| crystal | symmetry | theory | lowest optical phonon frequency at Γ (imaginary shown as negative) [cm⁻¹] |
|---|---|---|---|
| W2FePt9 | P4/mmm | PBEsol | 60.80 |